Simulation summary

polar orthorhombic (Pca21) HfO2 with Pr on 6.25% of the cation sites and compensating vacancies on 1.56% of the O sites, zero external stress, single Hf30Pr2O63 SQS cell, concerted ferroelectric switching by O migration across the cation layers via Pbcm | r2SCAN+rVV10 (remark: 4f levels left out) | volume per cation site (at the transition state): 33.04 Å³ | calculated band gap (at the transition state): 3.89 eV
zinc blende GaN doped with 4.17% Fe on the cation sites, stress-free, Ga46Fe2N48 SQS supercell, one configuration | r2SCAN+rVV10 | volume per cation site: 22.65 Å³ | net spin moment of the cell (from a start with parallel spins): 10 μB
HfO2 in the tetragonal P42/nmc structure with Sc replacing 12.5% of the cations, charge-balanced by vacancies on 3.12% of the O sites, 0% biaxial strain relative to the polar phase's (001) plane, lowest-energy orientation for this phase, one Hf28Sc4O62 SQS cell | r2SCAN+rVV10 (remark: the tetragonal cell is distorted, and is tetragonal only on average) | volume per cation site: 33.09 Å³ | mean in-plane stress (positive if tensile): 0.6 GPa
Sr,Ta-codoped polar orthorhombic ZrO2 (Pca2₁) with 6.25% Sr and 12.5% Ta on the cation sites, unstressed, one Zr26Ta4Sr2O64 SQS, +P to −P along the lowest unconstrained path located, 32 f.u. switched | r2SCAN+rVV10 | volume per cation site (at the transition state): 34.09 Å³ | calculated band gap (at the transition state): 4.06 eV
antipolar orthorhombic (Pbca) HfO2 doped with 6.25 cat.% Sc, charge-compensated by oxygen vacancies on 1.56% of the O sites, -1% biaxial strain relative to the polar phase's (111) plane, lowest-energy orientation for this phase, one Hf30Sc2O63 SQS cell | r2SCAN+rVV10 | volume per cation site: 32.67 Å³ | mean in-plane stress (positive if tensile): -2.8 GPa
polar orthorhombic Pca21 phase of HfO2 with sulfur on 6.25% of the anion sites, uniform P → −P switching, polar ↔ spacer layer conversion, unstressed Hf32O60S4 cell | r2SCAN+rVV10 | volume per cation site (at the transition state): 36.34 Å³ | calculated band gap (at the transition state): 3.25 eV
polar orthorhombic (Pca21) HfO2 with Er on 6.25% of the cation sites and compensating vacancies on 1.56% of the O sites, (111) film at +2% biaxial strain, one quasi-random Hf30Er2O63 cell, lowest unconstrained path found for polarization reversal in 32 formula units | r2SCAN+rVV10 (remark: the saddle is unconfirmed; 4f levels left out) | volume per cation site (at the transition state): 33.94 Å³ | calculated band gap (at the transition state): 4.38 eV
polar orthorhombic (Pca21) Hf0.5Zr0.5O2, clamped to the polar phase's (101) plane at -1% biaxial strain, in its own lowest orientation, one quasi-random Hf16Zr16O64 cell | r2SCAN+rVV10 | volume per cation site: 33.11 Å³ | mean in-plane stress (positive if tensile): -4.1 GPa
Mg/Sn co-substituted wurtzite AlN with cation-site fractions of 8.33% Mg and 8.33% Sn, stress-free, one Al40Mg4Sn4N48 SQS, homogeneous ferroelectric reversal along the path through the layered-hexagonal nonpolar reference | r2SCAN+rVV10 | volume per cation site (at the transition state): 20.49 Å³ | c/a ratio (at the transition state): 1.271 | calculated band gap (at the transition state): 2.58 eV
antipolar orthorhombic (Pbca) Hf0.5Zr0.5O2 doped with 6.25 cat.% Er, charge-compensated by oxygen vacancies on 1.56% of the O sites, 0% biaxial strain relative to the polar phase's (111) plane, lowest-energy orientation for this phase, one Hf15Zr15Er2O63 SQS cell | r2SCAN+rVV10 | volume per cation site: 33.65 Å³ | mean in-plane stress (positive if tensile): 0.5 GPa
polar orthorhombic (Pca21) HfO2 with Nd on 6.25% of the cation sites and compensating vacancies on 1.56% of the O sites, (111) film, -2% biaxial strain, one Hf30Nd2O63 SQS, lowest-barrier unconstrained switching path found, 32 f.u. | r2SCAN+rVV10 (remark: 4f levels left out) | volume per cation site (at the transition state): 33.38 Å³ | calculated band gap (at the transition state): 3.92 eV
(Y,V)-codoped HfO2 in the non-polar Pbcn phase, with Y on 9.38% and V on 9.38% of cation sites, stress-free, Hf26Y3V3O64 SQS supercell, one configuration | r2SCAN+rVV10 | volume per cation site: 35.94 Å³
N-doped Pca2₁ ZrO2 with N substituting on 3.12% of the anion sublattice and compensating O vacancies on 1.56% of O sites, (001) film strained -2% biaxially, Zr32O61N2 model cell, polarization reversed uniformly by way of the tetragonal structure | r2SCAN+rVV10 | volume per cation site (at the transition state): 33.08 Å³ | calculated band gap (at the transition state): 3.80 eV
antipolar orthorhombic (Pbca) HfO2 doped with 3.12 cat.% Sr, charge-compensated by oxygen vacancies on 1.56% of the O sites, +2% biaxial strain relative to the polar phase's (001) plane, lowest-energy orientation for this phase, one Hf31SrO63 SQS cell | r2SCAN+rVV10 | volume per cation site: 33.78 Å³ | mean in-plane stress (positive if tensile): 6.3 GPa
polar orthorhombic (Pca21) ZrO2 with Ho on 18.8% of the cation sites and compensating vacancies on 4.69% of the O sites, stress-free, Zr26Ho6O61 SQS supercell, one configuration | r2SCAN+rVV10 (remark: the polar phase is strongly distorted; a more distorted form of the stress-free polar phase is lower) | volume per cation site: 34.69 Å³ | mean polar displacement of the anions from their fluorite sites: 0.179 Å
Be/Ti co-substituted wurtzite AlN with cation-site fractions of 12.5% Be and 12.5% Ti, unstressed, one Al36Be6Ti6N48 SQS, +P to −P along the lowest unconstrained path located, 48 f.u. switched | r2SCAN+rVV10 | volume per cation site (at the transition state): 20.88 Å³ | c/a ratio (at the transition state): 1.592 | calculated band gap (at the transition state): 1.81 eV
layered hexagonal (held flat) GaN with Be on 12.5% of the cation sites and Sn on 12.5% of the cation sites, stress-free, one quasi-random Ga36Be6Sn6N48 cell | r2SCAN+rVV10 | volume per cation site: 22.53 Å³ | c/a ratio: 1.475
sphalerite-structure GaN:(Be,Ti) with 16.7 at.% Be and 16.7 at.% Ti relative to all cations, stress-free, Ga32Be8Ti8N48 SQS supercell, one configuration | r2SCAN+rVV10 | volume per cation site: 21.67 Å³
rock salt Al0.75Sc0.25N with Si on 2.08% of the cation sites and C on 2.08% of the anion sites, stress-free, one quasi-random Al35Sc12SiCN47 cell | r2SCAN+rVV10 | volume per cation site: 18.15 Å³
polar orthorhombic (Pca21) Hf0.5Zr0.5O2 with Ba on 3.12% of the cation sites and compensating vacancies on 1.56% of the O sites, (001) film, +1% biaxial strain, one Zr16Hf15BaO63 SQS, lowest-barrier unconstrained switching path found, 32 f.u. | r2SCAN+rVV10 | volume per cation site (at the transition state): 34.34 Å³ | calculated band gap (at the transition state): 4.44 eV
polar orthorhombic (Pca21) ZrO2 with La on 3.12% of the cation sites and H on 1.56% of the anion sites, stress-free, one quasi-random Zr31LaO63H cell | r2SCAN+rVV10 | volume per cation site: 34.20 Å³ | mean polar displacement of the anions from their fluorite sites: 0.284 Å
rock salt GaN with Zn on 4.17% of the cation sites and Sn on 4.17% of the cation sites, stress-free, one quasi-random Ga44Zn2Sn2N48 cell | r2SCAN+rVV10 | volume per cation site: 18.96 Å³
Zn/Ge co-substituted wurtzite GaN with cation-site fractions of 16.7% Zn and 16.7% Ge, unstressed, one Ga32Zn8Ge8N48 SQS, +P to −P along the lowest unconstrained path located, 48 f.u. switched | r2SCAN+rVV10 | volume per cation site (at the transition state): 23.18 Å³ | c/a ratio (at the transition state): 1.649 | calculated band gap (at the transition state): 1.17 eV
wurtzite AlN with Y on 33.3% of the cation sites, (0001) film at +2% biaxial strain, one quasi-random Al32Y16N48 cell, uniform polarization reversal through the layered hexagonal structure | r2SCAN+rVV10 | volume per cation site (at the transition state): 23.91 Å³ | c/a ratio (at the transition state): 1.389 | calculated band gap (at the transition state): 1.86 eV
wurtzite ZnO alloyed with Be at 25% of the cation sites, biaxially strained (-2%) (0001) film, single Zn36Be12O48 SQS, coherent polarization reversal through the layered hexagonal phase | r2SCAN+rVV10 | volume per cation site (at the transition state): 21.43 Å³ | c/a ratio (at the transition state): 1.785 | calculated band gap (at the transition state): 1.96 eV
ZnS:Mg (41.7 cat%), layered hexagonal structure with the layers fixed flat, stress-free, Zn28Mg20S48 SQS supercell, one configuration | r2SCAN+rVV10 | volume per cation site: 39.95 Å³ | c/a ratio: 1.351
HfO2 + 12.5 at.% Ce (cation basis), orthorhombic Pbca, antipolar, 0% biaxial strain relative to the polar phase's (111) plane, lowest-energy orientation for this phase, one Hf28Ce4O64 SQS cell | r2SCAN+rVV10 | volume per cation site: 34.04 Å³ | mean in-plane stress (positive if tensile): 1.3 GPa
zinc blende GaN with Be on 4.17% of the cation sites and Ti on 4.17% of the cation sites, stress-free, one quasi-random Ga44Be2Ti2N48 cell | r2SCAN+rVV10 | volume per cation site: 22.40 Å³
tetragonal (P42/nmc) Hf0.5Zr0.5O2 with Ba on 6.25% of the cation sites and W on 6.25% of the cation sites, stress-free, one quasi-random Hf14Zr14Ba2W2O64 cell | r2SCAN+rVV10 (remark: the tetragonal cell is distorted, and is tetragonal only on average) | volume per cation site: 34.51 Å³
Mg,W-codoped polar orthorhombic HfO2 (Pca2₁) with 6.25% Mg and 6.25% W on the cation sites, cell relaxed to zero stress, single Hf28Mg2W2O64 SQS, all units switched together via the tetragonal structure | r2SCAN+rVV10 (remark: the tetragonal structure is distorted) | volume per cation site (at the transition state): 33.09 Å³ | calculated band gap (at the transition state): 3.06 eV
polar orthorhombic (Pca21) HfO2 with Ca on 6.25% of the cation sites and compensating vacancies on 3.12% of the O sites, (111) epitaxial film, biaxial strain of -2%, alloy modelled by one Hf30Ca2O62 SQS, spatially uniform switching via a tetragonal structure | r2SCAN+rVV10 (remark: the tetragonal structure is distorted) | volume per cation site (at the transition state): 33.04 Å³ | calculated band gap (at the transition state): 3.98 eV
polar orthorhombic (Pca21) ZrO2 with La on 6.25% of the cation sites and compensating vacancies on 1.56% of the O sites, -2% biaxial strain relative to the polar phase's (111) plane, lowest-energy orientation for this phase, one Zr30La2O63 SQS cell | r2SCAN+rVV10 | volume per cation site: 33.99 Å³ | mean in-plane stress (positive if tensile): -6.8 GPa